DFT results

r²SCAN+rVV10 predicts that AlAgS<sub>2</sub> [Pna2<sub>1</sub>, #33] has a compression modulus of 72 GPa.